DFT results

- ZrTiSn [I4/mmm], (100) surface, 5.9 Å film: HISS (remark: doubtful) largest atomic spin magnetic moment 1.749 μB
- F$_2$Fe$_2$OS$_2$Sr$_2$ [I4/mmm, No. 139], neutral $\mathrm{V_{O}}$ center, 36-atom host supercell: HSE06 largest atomic spin magnetic moment 3.570 μB
- Al$_2$FeLaO$_6$ [R3, No. 146]: optB88-vdW (remark: not the ground state) largest atomic spin magnetic moment 3.918 μB
- CoLa$_2$O$_6$Rh [R$\bar{3}$, No. 148]: r2SCAN largest atomic spin magnetic moment 2.803 μB